CuHfP2 [P4/nmm] / PBEsol / resistivity at 300 K: 22.2 μΩ cm
Hg3 Se4 Zn1 [R3m] / HSE06 / calculated smallest direct gap: 0.204 eV
Cu1 F2 O2 Sr2 [I4/mmm] / LDA / energy of formation: -3.01 eV per atom
Al5 As2 Sb3 [R-3m], -3% (11-20) biaxial strain, out-of-plane dimension fixed / r²SCAN / mean distance to the nearest neighbour: 2.646 Å / shortest distance from Sb to its first shell of neighbours: 2.755 Å / longest distance from Sb to its first shell of neighbours: 2.840 Å